Relaxed structures from a DFT study of a neutral Bi atom on As's site in clean GaAs(001)-β2(2×4)

They can include metastable forms and reference structures, such as a clean host or a free molecule. Learned potentials proposed many of the starting structures, and made any amorphous part.

A slab (As87BiGa76H24), relaxed in r2SCAN+rVV10 with the first 56 atoms held:
188
Lattice="15.9741 0 0 0 15.9741 0 0 0 27.5" pbc="T T F"
H 0.833 0 6
H 3.16 0 6
H 7.154 0 6
H 8.82 0 6
H 11.147 0 6
H 15.141 0 6
H 3.16 3.994 6
H 4.827 3.994 6
H 7.154 3.994 6
H 11.147 3.994 6
H 12.814 3.994 6
H 15.141 3.994 6
H 0.833 7.987 6
H 3.16 7.987 6
H 7.154 7.987 6
H 8.82 7.987 6
H 11.147 7.987 6
H 15.141 7.987 6
H 3.16 11.981 6
H 4.827 11.981 6
H 7.154 11.981 6
H 11.147 11.981 6
H 12.814 11.981 6
H 15.141 11.981 6
As 1.997 0 6.994
As 5.99 0 6.994
As 9.984 0 6.994
As 13.977 0 6.994
As 1.997 3.994 6.994
As 5.99 3.994 6.994
As 9.984 3.994 6.994
As 13.977 3.994 6.994
As 1.997 7.987 6.994
As 5.99 7.987 6.994
As 9.984 7.987 6.994
As 13.977 7.987 6.994
As 1.997 11.981 6.994
As 5.99 11.981 6.994
As 9.984 11.981 6.994
As 13.977 11.981 6.994
Ga 1.997 1.997 8.406
Ga 5.99 1.997 8.406
Ga 9.984 1.997 8.406
Ga 13.977 1.997 8.406
Ga 1.997 5.99 8.406
Ga 5.99 5.99 8.406
Ga 9.984 5.99 8.406
Ga 13.977 5.99 8.406
Ga 1.997 9.984 8.406
Ga 5.99 9.984 8.406
Ga 9.984 9.984 8.406
Ga 13.977 9.984 8.406
Ga 1.997 13.977 8.406
Ga 5.99 13.977 8.406
Ga 9.984 13.977 8.406
Ga 13.977 13.977 8.406
As 0.02 2.022 9.821
As 4.009 1.959 9.828
As 8.014 2.026 9.831
As 12 1.954 9.824
As 0.02 5.962 9.811
As 4.016 6.031 9.808
As 8.005 5.959 9.81
As 11.998 6.035 9.813
As 4.008 9.944 9.827
As 11.999 9.94 9.824
As 0.02 10.01 9.821
As 8.014 10.011 9.831
As 0.02 13.948 9.81
As 8.005 13.948 9.81
As 4.016 14.018 9.807
As 11.997 14.023 9.813
Ga 0.101 3.998 11.245
Ga 4.044 4.009 11.189
Ga 12.037 4.001 11.178
Ga 0.053 7.98 11.215
Ga 8.049 7.97 11.216
Ga 0.094 11.985 11.244
Ga 4.036 11.995 11.183
Ga 12.032 11.988 11.176
Ga 0.055 15.965 11.214
Ga 8.051 15.961 11.217
Ga 8.102 4.007 11.257
Ga 4.092 7.973 11.277
Ga 12.085 7.98 11.287
Ga 8.101 11.995 11.254
Ga 4.096 15.96 11.274
Ga 12.086 15.969 11.287
As 2.081 4.026 12.643
As 6.058 3.994 12.598
As 14.039 4.012 12.592
As 2.06 7.95 12.649
As 2.073 12.011 12.64
As 6.051 11.982 12.588
As 14.031 11.998 12.592
As 2.064 15.942 12.644
As 6.085 0.001 12.677
As 10.094 4.027 12.652
As 10.047 7.95 12.662
As 6.083 7.982 12.677
As 14.075 7.976 12.689
As 10.089 12.014 12.652
As 10.049 15.948 12.664
As 14.076 15.945 12.687
Ga 2.115 2.008 13.988
Ga 10.025 2.018 14.012
Ga 14.063 2.027 14.007
Ga 6.073 5.957 14.048
Ga 2.088 9.993 13.987
Ga 6.058 10.015 14.036
Ga 10.023 9.996 13.999
Ga 14.041 10.028 14.025
Ga 6.062 13.944 14.036
Ga 6.075 2.028 14.05
Ga 2.015 5.972 14.134
Ga 10.118 5.968 14.148
Ga 14.065 5.955 14.081
Ga 14.043 13.928 14.097
Ga 2.001 13.962 14.12
Ga 10.121 13.964 14.14
As 0.132 2.034 15.353
As 12.029 2.004 15.365
As 4.078 2.053 15.449
As 0.11 10.029 15.368
As 4.057 10.026 15.429
As 8.049 10.036 15.44
As 12.002 10.008 15.38
As 4.057 13.932 15.443
As 8.06 2.063 15.468
As 4.074 5.931 15.464
As 8.061 5.925 15.481
As 8.056 13.926 15.457
As 0.013 5.952 15.601
As 12.144 5.982 15.598
As 0.003 13.934 15.595
As 12.12 13.956 15.618
Ga 4.054 0.004 16.748
Ga 4.049 7.988 16.749
Ga 8.071 0.004 16.763
Ga 15.813 0.112 16.806
Ga 8.065 7.992 16.761
Ga 15.799 8.105 16.819
Ga 12.288 0.119 16.875
Ga 12.402 3.869 16.88
Ga 12.283 8.111 16.871
Ga 4.091 11.976 16.931
Ga 15.956 3.859 16.967
Ga 4.139 3.99 16.986
Ga 7.991 3.993 17.013
Ga 12.211 11.855 16.968
Ga 15.881 11.856 16.978
Ga 7.995 11.977 16.953
As 1.961 0.015 18.083
As 1.955 8.001 18.086
As 6.052 7.997 18.098
As 10.131 8.053 18.142
As 10.14 15.948 18.147
As 6.056 15.972 18.097
As 14.086 0.698 18.44
As 2.097 3.983 18.401
As 14.06 8.696 18.45
As 2.064 11.968 18.384
As 10.044 11.972 18.375
As 14.135 3.221 18.48
As 14.042 11.224 18.494
As 6.024 11.973 18.471
As 6.058 3.986 18.568
Bi 10.21 3.993 18.61
Ga 2.642 6.138 19.446
Ga 2.633 14.115 19.436
Ga 9.422 14.063 19.445
Ga 2.662 1.848 19.473
Ga 2.649 9.845 19.466
Ga 9.4 9.907 19.475
Ga 9.419 6.326 19.649
Ga 9.41 1.675 19.676
Ga 6.007 9.801 19.734
Ga 6.01 14.152 19.717
Ga 6.049 1.748 19.789
Ga 6.046 6.23 19.774
As 4.075 14.692 21.241
As 4.082 1.223 21.275
As 4.073 6.737 21.253
As 4.08 9.243 21.265
As 7.931 9.398 21.279
As 7.942 14.543 21.253
As 7.905 1.061 21.39
As 7.908 6.904 21.373

A slab (As87BiGa76H24), relaxed in r2SCAN+rVV10 with the first 56 atoms held:
188
Lattice="15.9741 0 0 0 15.9741 0 0 0 27.5" pbc="T T F"
H 0.833 0 6
H 3.16 0 6
H 7.154 0 6
H 8.82 0 6
H 11.147 0 6
H 15.141 0 6
H 3.16 3.994 6
H 4.827 3.994 6
H 7.154 3.994 6
H 11.147 3.994 6
H 12.814 3.994 6
H 15.141 3.994 6
H 0.833 7.987 6
H 3.16 7.987 6
H 7.154 7.987 6
H 8.82 7.987 6
H 11.147 7.987 6
H 15.141 7.987 6
H 3.16 11.981 6
H 4.827 11.981 6
H 7.154 11.981 6
H 11.147 11.981 6
H 12.814 11.981 6
H 15.141 11.981 6
As 1.997 0 6.994
As 5.99 0 6.994
As 9.984 0 6.994
As 13.977 0 6.994
As 1.997 3.994 6.994
As 5.99 3.994 6.994
As 9.984 3.994 6.994
As 13.977 3.994 6.994
As 1.997 7.987 6.994
As 5.99 7.987 6.994
As 9.984 7.987 6.994
As 13.977 7.987 6.994
As 1.997 11.981 6.994
As 5.99 11.981 6.994
As 9.984 11.981 6.994
As 13.977 11.981 6.994
Ga 1.997 1.997 8.406
Ga 5.99 1.997 8.406
Ga 9.984 1.997 8.406
Ga 13.977 1.997 8.406
Ga 1.997 5.99 8.406
Ga 5.99 5.99 8.406
Ga 9.984 5.99 8.406
Ga 13.977 5.99 8.406
Ga 1.997 9.984 8.406
Ga 5.99 9.984 8.406
Ga 9.984 9.984 8.406
Ga 13.977 9.984 8.406
Ga 1.997 13.977 8.406
Ga 5.99 13.977 8.406
Ga 9.984 13.977 8.406
Ga 13.977 13.977 8.406
As 0.019 2.022 9.822
As 4.008 1.955 9.825
As 8.013 2.023 9.826
As 12.001 1.954 9.822
As 0.019 5.966 9.813
As 4.014 6.035 9.809
As 8.005 5.962 9.81
As 12 6.038 9.813
As 4.007 9.943 9.828
As 12.002 9.94 9.824
As 0.019 10.008 9.824
As 8.014 10.011 9.829
As 0.019 13.949 9.813
As 8.005 13.944 9.809
As 4.015 14.018 9.808
As 12 14.021 9.813
Ga 0.099 3.999 11.241
Ga 4.037 4.006 11.179
Ga 8.102 4.005 11.247
Ga 12.04 4.002 11.173
Ga 0.047 7.981 11.226
Ga 8.052 7.974 11.217
Ga 0.098 11.984 11.246
Ga 4.034 11.993 11.186
Ga 12.041 11.986 11.179
Ga 0.048 15.967 11.22
Ga 8.047 15.958 11.21
Ga 4.088 7.976 11.283
Ga 12.092 7.983 11.29
Ga 8.106 11.991 11.254
Ga 4.093 15.961 11.276
Ga 12.091 15.969 11.284
As 2.078 4.023 12.638
As 6.053 3.986 12.58
As 10.092 4.023 12.638
As 14.04 4.015 12.592
As 2.073 12.009 12.648
As 6.054 11.981 12.584
As 10.097 12.009 12.648
As 14.04 11.993 12.6
As 2.061 15.945 12.647
As 10.047 15.944 12.647
As 2.055 7.96 12.661
As 6.084 7.982 12.677
As 10.054 7.96 12.661
As 14.071 7.974 12.711
As 6.085 15.968 12.676
As 14.071 15.959 12.7
Ga 2.097 2.011 13.991
Ga 6.065 2.027 14.037
Ga 10.034 2.011 13.991
Ga 14.051 2.047 14.026
Ga 6.065 5.944 14.029
Ga 2.079 10.001 14.013
Ga 6.065 10.019 14.033
Ga 10.052 10 14.013
Ga 14.052 10.03 14.049
Ga 6.066 13.938 14.039
Ga 14.053 5.943 14.101
Ga 2.009 5.969 14.123
Ga 10.124 5.968 14.124
Ga 14.053 13.93 14.095
Ga 2.009 13.965 14.121
Ga 10.124 13.965 14.122
As 0.121 2.048 15.372
As 4.068 2.042 15.437
As 12.009 2.033 15.374
As 8.063 2.052 15.435
As 4.071 5.929 15.445
As 8.062 5.919 15.444
As 0.109 10.035 15.416
As 4.07 10.03 15.435
As 8.061 10.04 15.434
As 12.022 10.02 15.418
As 4.065 13.921 15.451
As 8.067 13.911 15.451
As 0.017 5.946 15.601
As 12.115 5.951 15.602
As 0.016 13.955 15.593
As 12.116 13.96 15.594
Ga 4.081 7.981 16.735
Ga 8.052 7.981 16.723
Ga 4.054 15.971 16.746
Ga 8.079 15.972 16.735
Ga 12.298 0.12 16.835
Ga 15.811 0.124 16.824
Ga 15.861 8.078 16.849
Ga 12.247 8.073 16.861
Ga 12.21 3.868 16.977
Ga 15.898 3.872 16.985
Ga 4.121 3.984 16.955
Ga 8.014 3.984 16.963
Ga 12.211 11.897 16.991
Ga 15.897 11.901 17
Ga 4.122 11.97 16.955
Ga 8.013 11.97 16.964
As 1.966 0.009 18.097
As 6.069 0 18.076
As 10.162 0.009 18.095
As 2.017 7.987 18.088
As 6.069 7.984 18.083
As 10.11 7.987 18.086
As 14.058 0.708 18.438
As 2.087 3.977 18.401
As 10.051 3.977 18.403
As 2.09 11.965 18.402
As 10.048 11.965 18.405
As 14.052 3.237 18.494
As 6.066 3.98 18.503
As 6.066 11.969 18.504
As 14.052 11.528 18.555
Bi 14.059 8.732 18.78
Ga 2.685 6.119 19.448
Ga 9.449 6.119 19.449
Ga 2.664 14.114 19.449
Ga 9.47 14.114 19.45
Ga 2.685 1.849 19.471
Ga 9.45 1.849 19.472
Ga 2.696 9.837 19.469
Ga 9.439 9.837 19.47
Ga 6.068 1.775 19.74
Ga 6.068 6.191 19.73
Ga 6.068 9.764 19.742
Ga 6.068 14.183 19.726
As 4.128 6.716 21.25
As 4.124 14.706 21.239
As 8.011 14.706 21.242
As 4.131 1.238 21.261
As 8.004 1.238 21.262
As 8.007 6.716 21.252
As 4.133 9.223 21.265
As 8.002 9.223 21.267

A slab (As87BiGa76H24), relaxed in r2SCAN+rVV10 with the first 56 atoms held:
188
Lattice="15.9741 0 0 0 15.9741 0 0 0 27.5" pbc="T T F"
H 0.833 0 6
H 3.16 0 6
H 7.154 0 6
H 8.82 0 6
H 11.147 0 6
H 15.141 0 6
H 3.16 3.994 6
H 4.827 3.994 6
H 7.154 3.994 6
H 11.147 3.994 6
H 12.814 3.994 6
H 15.141 3.994 6
H 0.833 7.987 6
H 3.16 7.987 6
H 7.154 7.987 6
H 8.82 7.987 6
H 11.147 7.987 6
H 15.141 7.987 6
H 3.16 11.981 6
H 4.827 11.981 6
H 7.154 11.981 6
H 11.147 11.981 6
H 12.814 11.981 6
H 15.141 11.981 6
As 1.997 0 6.994
As 5.99 0 6.994
As 9.984 0 6.994
As 13.977 0 6.994
As 1.997 3.994 6.994
As 5.99 3.994 6.994
As 9.984 3.994 6.994
As 13.977 3.994 6.994
As 1.997 7.987 6.994
As 5.99 7.987 6.994
As 9.984 7.987 6.994
As 13.977 7.987 6.994
As 1.997 11.981 6.994
As 5.99 11.981 6.994
As 9.984 11.981 6.994
As 13.977 11.981 6.994
Ga 1.997 1.997 8.406
Ga 5.99 1.997 8.406
Ga 9.984 1.997 8.406
Ga 13.977 1.997 8.406
Ga 1.997 5.99 8.406
Ga 5.99 5.99 8.406
Ga 9.984 5.99 8.406
Ga 13.977 5.99 8.406
Ga 1.997 9.984 8.406
Ga 5.99 9.984 8.406
Ga 9.984 9.984 8.406
Ga 13.977 9.984 8.406
Ga 1.997 13.977 8.406
Ga 5.99 13.977 8.406
Ga 9.984 13.977 8.406
Ga 13.977 13.977 8.406
As 0.019 2.021 9.824
As 4.008 1.957 9.828
As 8.014 2.025 9.829
As 12.002 1.953 9.824
As 0.019 5.962 9.813
As 4.015 6.03 9.809
As 8.005 5.957 9.809
As 12 6.034 9.813
As 4.008 9.944 9.825
As 12.002 9.938 9.822
As 0.019 10.006 9.822
As 8.012 10.012 9.826
As 8.005 13.949 9.808
As 0.019 13.953 9.814
As 4.015 14.021 9.808
As 12.001 14.025 9.813
Ga 0.099 3.997 11.245
Ga 4.034 4.006 11.188
Ga 12.04 3.999 11.178
Ga 0.047 7.978 11.223
Ga 8.048 7.973 11.209
Ga 0.1 11.985 11.239
Ga 4.039 11.995 11.18
Ga 8.1 11.993 11.248
Ga 12.039 11.987 11.171
Ga 0.046 15.969 11.227
Ga 8.051 15.961 11.215
Ga 8.106 4.004 11.255
Ga 4.092 7.975 11.275
Ga 12.092 7.98 11.287
Ga 4.089 15.963 11.281
Ga 12.093 15.97 11.291
As 2.073 4.021 12.649
As 6.054 3.995 12.586
As 10.098 4.02 12.65
As 14.04 4.007 12.597
As 2.061 7.957 12.648
As 10.047 7.957 12.648
As 2.078 12.01 12.636
As 6.053 11.983 12.585
As 10.092 12.009 12.636
As 14.04 11.996 12.587
As 6.085 7.989 12.672
As 14.071 7.963 12.707
As 2.057 15.945 12.657
As 10.052 15.944 12.657
As 6.085 15.971 12.675
As 14.071 15.962 12.714
Ga 2.08 2.01 14.011
Ga 6.065 2.03 14.035
Ga 10.051 2.009 14.01
Ga 14.052 2.049 14.05
Ga 6.066 5.96 14.031
Ga 2.097 9.999 13.991
Ga 6.065 10.02 14.037
Ga 10.034 9.998 13.99
Ga 14.051 10.03 14.025
Ga 6.066 13.942 14.038
Ga 14.053 5.932 14.105
Ga 2.009 5.977 14.123
Ga 10.123 5.977 14.123
Ga 14.052 13.922 14.095
Ga 2.009 13.954 14.121
Ga 10.123 13.953 14.121
As 0.112 2.045 15.414
As 12.019 2.03 15.415
As 4.07 2.05 15.436
As 8.062 2.06 15.435
As 4.07 5.943 15.447
As 8.063 5.933 15.447
As 0.121 10.032 15.372
As 4.068 10.037 15.436
As 8.063 10.047 15.435
As 12.01 10.017 15.373
As 8.067 13.917 15.449
As 4.066 13.926 15.45
As 0.02 5.959 15.603
As 12.113 5.964 15.603
As 0.017 13.927 15.592
As 12.115 13.932 15.593
Ga 4.058 0.005 16.743
Ga 8.075 0.006 16.731
Ga 4.056 7.993 16.744
Ga 8.077 7.993 16.732
Ga 12.293 0.08 16.845
Ga 15.815 0.084 16.834
Ga 12.295 8.104 16.834
Ga 15.813 8.108 16.823
Ga 12.143 3.9 17.005
Ga 15.966 3.904 17.015
Ga 4.146 3.995 16.95
Ga 7.99 3.995 16.959
Ga 12.214 11.854 16.975
Ga 15.894 11.858 16.984
Ga 4.118 11.979 16.956
Ga 8.017 11.979 16.964
As 1.975 0.017 18.097
As 6.069 0.004 18.077
As 10.154 0.016 18.094
As 1.971 8.006 18.097
As 6.069 7.996 18.077
As 10.158 8.006 18.095
As 2.138 3.996 18.404
As 10.001 3.995 18.406
As 14.058 8.689 18.434
As 2.082 11.973 18.399
As 10.055 11.973 18.401
As 14.058 0.405 18.481
As 6.066 3.99 18.511
As 14.052 11.217 18.496
As 6.066 11.976 18.5
Bi 14.052 3.188 18.826
Ga 2.687 6.147 19.449
Ga 2.665 14.12 19.448
Ga 9.47 14.12 19.449
Ga 2.699 1.855 19.47
Ga 9.437 1.855 19.471
Ga 9.448 6.147 19.451
Ga 2.684 9.849 19.472
Ga 9.451 9.849 19.473
Ga 6.068 1.779 19.74
Ga 6.069 6.208 19.729
Ga 6.068 9.774 19.739
Ga 6.069 14.186 19.725
As 4.129 6.738 21.249
As 4.125 14.706 21.241
As 8.011 14.705 21.243
As 4.134 1.237 21.264
As 8.002 1.238 21.265
As 8.006 6.738 21.252
As 4.133 9.243 21.262
As 8.003 9.243 21.264

A slab (As87BiGa76H24), relaxed in r2SCAN+rVV10 with the first 56 atoms held:
188
Lattice="15.9741 0 0 0 15.9741 0 0 0 27.5" pbc="T T F"
H 0.833 0 6
H 3.16 0 6
H 7.154 0 6
H 8.82 0 6
H 11.147 0 6
H 15.141 0 6
H 3.16 3.994 6
H 4.827 3.994 6
H 7.154 3.994 6
H 11.147 3.994 6
H 12.814 3.994 6
H 15.141 3.994 6
H 0.833 7.987 6
H 3.16 7.987 6
H 7.154 7.987 6
H 8.82 7.987 6
H 11.147 7.987 6
H 15.141 7.987 6
H 3.16 11.981 6
H 4.827 11.981 6
H 7.154 11.981 6
H 11.147 11.981 6
H 12.814 11.981 6
H 15.141 11.981 6
As 1.997 0 6.994
As 5.99 0 6.994
As 9.984 0 6.994
As 13.977 0 6.994
As 1.997 3.994 6.994
As 5.99 3.994 6.994
As 9.984 3.994 6.994
As 13.977 3.994 6.994
As 1.997 7.987 6.994
As 5.99 7.987 6.994
As 9.984 7.987 6.994
As 13.977 7.987 6.994
As 1.997 11.981 6.994
As 5.99 11.981 6.994
As 9.984 11.981 6.994
As 13.977 11.981 6.994
Ga 1.997 1.997 8.406
Ga 5.99 1.997 8.406
Ga 9.984 1.997 8.406
Ga 13.977 1.997 8.406
Ga 1.997 5.99 8.406
Ga 5.99 5.99 8.406
Ga 9.984 5.99 8.406
Ga 13.977 5.99 8.406
Ga 1.997 9.984 8.406
Ga 5.99 9.984 8.406
Ga 9.984 9.984 8.406
Ga 13.977 9.984 8.406
Ga 1.997 13.977 8.406
Ga 5.99 13.977 8.406
Ga 9.984 13.977 8.406
Ga 13.977 13.977 8.406
As 4.002 1.942 9.819
As 12.005 1.939 9.815
As 0.019 2.02 9.824
As 8.014 2.025 9.834
As 0.02 5.963 9.815
As 4.014 6.031 9.809
As 8.004 5.959 9.81
As 12.001 6.035 9.812
As 0.019 10.008 9.825
As 4.003 9.955 9.821
As 8.014 10.012 9.833
As 12.006 9.951 9.816
As 8.004 13.948 9.813
As 0.02 13.951 9.815
As 4.016 14.02 9.812
As 11.999 14.024 9.815
Ga 0.1 3.996 11.247
Ga 4.022 3.99 11.166
Ga 12.053 3.983 11.155
Ga 0.049 7.98 11.226
Ga 8.05 7.968 11.217
Ga 0.099 11.986 11.246
Ga 4.039 11.998 11.192
Ga 12.037 11.991 11.181
Ga 0.048 15.967 11.227
Ga 8.048 15.96 11.223
Ga 8.103 4.01 11.258
Ga 4.078 7.989 11.263
Ga 12.105 7.996 11.269
Ga 8.102 11.995 11.259
Ga 4.093 15.959 11.288
Ga 12.087 15.966 11.295
As 2.076 4.026 12.649
As 6.03 3.966 12.564
As 10.12 4.004 12.622
As 14.041 4.01 12.595
As 10.074 7.975 12.634
As 2.076 12.014 12.649
As 6.054 11.978 12.599
As 14.039 11.999 12.597
As 6.085 0.001 12.692
As 2.058 7.953 12.658
As 6.063 8.004 12.658
As 14.073 7.967 12.707
As 10.093 12.014 12.654
As 2.059 15.942 12.661
As 10.047 15.946 12.669
As 14.069 15.955 12.71
Ga 2.097 2.013 14.002
Ga 10.034 2.015 14.02
Ga 14.051 2.045 14.035
Ga 5.917 5.95 13.955
Ga 2.097 9.997 13.998
Ga 10.039 10 14.011
Ga 14.052 10.029 14.031
Ga 6.065 2.032 14.066
Ga 14.079 5.937 14.107
Ga 1.986 5.972 14.143
Ga 10.28 5.974 14.052
Ga 6.064 10.016 14.06
Ga 6.063 13.94 14.051
Ga 14.047 13.926 14.107
Ga 2.005 13.96 14.14
Ga 10.122 13.961 14.147
As 0.12 2.045 15.383
As 12.013 2.028 15.394
As 0.12 10.033 15.378
As 4.064 10.032 15.45
As 12.015 10.019 15.391
As 4.065 2.042 15.457
As 8.064 2.029 15.479
As 4.023 5.931 15.476
Bi 8.07 5.91 15.491
As 8.067 10.091 15.459
As 4.063 13.922 15.468
As 8.06 13.917 15.47
As 0.012 5.952 15.625
As 12.174 5.959 15.631
As 0.004 13.94 15.614
As 12.121 13.947 15.624
Ga 15.807 0.119 16.834
Ga 4.063 7.991 16.762
Ga 15.818 8.11 16.835
Ga 4.054 15.971 16.769
Ga 8.069 15.955 16.766
Ga 12.292 0.114 16.861
Ga 8.104 8.141 16.88
Ga 12.309 8.11 16.856
Ga 12.223 3.86 17.001
Ga 15.899 3.866 17.001
Ga 4.122 3.976 16.986
Ga 12.213 11.857 16.997
Ga 15.888 11.858 16.991
Ga 4.114 11.972 16.974
Ga 8.007 12 16.994
Ga 8.02 3.837 17.149
As 1.962 0.008 18.109
As 6.059 0.004 18.114
As 10.155 0.013 18.127
As 1.972 7.998 18.108
As 6.05 8.018 18.138
As 10.213 8.028 18.193
As 2.083 3.971 18.424
As 2.072 11.96 18.406
As 10.05 11.971 18.426
As 14.061 0.701 18.454
As 14.062 3.226 18.516
As 10.1 3.95 18.512
As 14.072 8.696 18.453
As 14.054 11.221 18.511
As 6.051 11.966 18.53
As 6.029 3.951 18.598
Ga 2.668 1.838 19.504
Ga 2.655 6.128 19.467
Ga 9.466 6.13 19.488
Ga 2.658 9.839 19.499
Ga 9.465 9.864 19.544
Ga 2.642 14.105 19.458
Ga 9.46 14.113 19.471
Ga 9.47 1.829 19.557
Ga 6.042 14.173 19.748
Ga 6.027 1.747 19.82
Ga 6.054 6.203 19.767
Ga 6.014 9.778 19.807
As 4.082 1.197 21.312
As 7.983 1.207 21.314
As 4.096 6.727 21.272
As 7.998 6.729 21.274
As 4.069 9.234 21.318
As 7.973 9.238 21.296
As 4.09 14.669 21.264
As 7.99 14.675 21.264

A slab (As87BiGa76H24), relaxed in r2SCAN+rVV10 with the first 56 atoms held:
188
Lattice="15.9741 0 0 0 15.9741 0 0 0 27.5" pbc="T T F"
H 0.833 0 6
H 3.16 0 6
H 7.154 0 6
H 8.82 0 6
H 11.147 0 6
H 15.141 0 6
H 3.16 3.994 6
H 4.827 3.994 6
H 7.154 3.994 6
H 11.147 3.994 6
H 12.814 3.994 6
H 15.141 3.994 6
H 0.833 7.987 6
H 3.16 7.987 6
H 7.154 7.987 6
H 8.82 7.987 6
H 11.147 7.987 6
H 15.141 7.987 6
H 3.16 11.981 6
H 4.827 11.981 6
H 7.154 11.981 6
H 11.147 11.981 6
H 12.814 11.981 6
H 15.141 11.981 6
As 1.997 0 6.994
As 5.99 0 6.994
As 9.984 0 6.994
As 13.977 0 6.994
As 1.997 3.994 6.994
As 5.99 3.994 6.994
As 9.984 3.994 6.994
As 13.977 3.994 6.994
As 1.997 7.987 6.994
As 5.99 7.987 6.994
As 9.984 7.987 6.994
As 13.977 7.987 6.994
As 1.997 11.981 6.994
As 5.99 11.981 6.994
As 9.984 11.981 6.994
As 13.977 11.981 6.994
Ga 1.997 1.997 8.406
Ga 5.99 1.997 8.406
Ga 9.984 1.997 8.406
Ga 13.977 1.997 8.406
Ga 1.997 5.99 8.406
Ga 5.99 5.99 8.406
Ga 9.984 5.99 8.406
Ga 13.977 5.99 8.406
Ga 1.997 9.984 8.406
Ga 5.99 9.984 8.406
Ga 9.984 9.984 8.406
Ga 13.977 9.984 8.406
Ga 1.997 13.977 8.406
Ga 5.99 13.977 8.406
Ga 9.984 13.977 8.406
Ga 13.977 13.977 8.406
As 0.019 2.02 9.826
As 4.009 1.957 9.833
As 8.013 2.023 9.834
As 12 1.952 9.826
As 0.02 5.963 9.814
As 4.011 6.021 9.801
As 8.004 5.958 9.812
As 12.004 6.024 9.804
As 4.007 9.945 9.829
As 12.002 9.941 9.824
As 0.02 10.009 9.825
As 8.013 10.011 9.831
As 8.004 13.946 9.812
As 0.02 13.952 9.814
As 4.01 14.034 9.8
As 12.004 14.038 9.803
Ga 0.099 3.998 11.246
Ga 4.038 4.006 11.193
Ga 12.037 3.997 11.181
Ga 0.049 7.978 11.225
Ga 8.048 7.974 11.216
Ga 0.1 11.988 11.247
Ga 4.023 12.013 11.168
Ga 12.055 12.007 11.155
Ga 0.048 15.966 11.228
Ga 8.047 15.957 11.223
Ga 8.101 4.006 11.259
Ga 4.079 7.959 11.265
Ga 12.108 7.965 11.268
Ga 8.101 11.991 11.257
Ga 4.093 15.962 11.289
Ga 12.087 15.971 11.296
As 6.054 3.995 12.6
As 14.038 4.011 12.597
As 10.074 7.925 12.628
As 2.076 12.014 12.648
As 6.031 12.005 12.567
As 10.119 12.041 12.619
As 14.041 11.999 12.596
As 2.075 4.026 12.65
As 10.093 4.023 12.654
As 2.058 7.956 12.657
As 6.065 7.964 12.661
As 14.073 7.971 12.707
As 2.058 15.942 12.662
As 10.046 15.937 12.669
As 6.085 15.966 12.693
As 14.069 15.955 12.711
Ga 10.184 9.995 13.894
Ga 2.095 2.012 14.004
Ga 10.027 2.009 14.009
Ga 14.045 2.044 14.036
Ga 2.078 10 14.002
Ga 5.927 10.019 13.963
Ga 14.075 10.032 14.038
Ga 6.061 2.029 14.052
Ga 14.053 5.941 14.103
Ga 2.004 5.975 14.136
Ga 6.065 5.954 14.06
Ga 10.132 5.968 14.149
Ga 6.066 13.936 14.067
Ga 14.052 13.925 14.107
Ga 2.005 13.959 14.141
Ga 10.127 13.957 14.159
As 0.115 2.048 15.381
As 12.005 2.029 15.39
As 0.122 10.037 15.389
As 12.055 10.018 15.392
As 4.065 2.046 15.453
As 8.055 2.052 15.455
As 4.062 5.936 15.466
As 8.071 5.879 15.477
As 4.024 10.037 15.461
Bi 8.08 10.06 15.482
As 4.063 13.926 15.473
As 8.068 13.938 15.497
As 0.006 5.957 15.613
As 12.129 5.957 15.623
As 0.006 13.943 15.618
As 12.128 13.95 15.628
Ga 4.053 0.005 16.769
Ga 8.068 0.021 16.766
Ga 15.806 0.124 16.835
Ga 4.062 7.985 16.762
Ga 15.815 8.109 16.836
Ga 12.29 0.121 16.862
Ga 8.106 7.835 16.885
Ga 12.308 8.096 16.856
Ga 12.21 3.866 16.996
Ga 15.886 3.875 16.992
Ga 4.113 3.99 16.974
Ga 8.007 3.962 16.993
Ga 12.223 11.863 17
Ga 15.896 11.864 17.002
Ga 4.121 11.985 16.987
Ga 8.021 12.125 17.155
As 1.961 0.02 18.11
As 6.058 -0.001 18.114
As 10.153 0.014 18.128
As 1.971 8.003 18.109
As 6.05 7.961 18.139
As 10.217 7.972 18.197
As 2.071 3.99 18.407
As 10.049 3.977 18.426
As 2.081 11.978 18.425
As 14.058 0.709 18.454
As 14.051 3.234 18.51
As 6.051 3.987 18.53
As 14.069 8.691 18.455
As 14.059 11.218 18.516
As 10.103 11.999 18.515
As 6.027 12.002 18.6
Ga 2.66 1.867 19.485
Ga 9.44 1.858 19.499
Ga 2.638 6.133 19.472
Ga 9.483 6.107 19.518
Ga 2.672 9.843 19.495
Ga 9.455 9.84 19.521
Ga 2.648 14.133 19.478
Ga 9.487 14.143 19.531
Ga 6.041 1.788 19.765
Ga 6.014 6.182 19.791
Ga 6.054 9.757 19.785
Ga 6.027 14.213 19.804
As 4.096 1.276 21.287
As 7.982 1.269 21.287
As 4.062 6.71 21.295
As 7.98 6.706 21.276
As 4.102 9.217 21.295
As 7.991 9.215 21.297
As 4.075 14.748 21.291
As 7.989 14.737 21.294
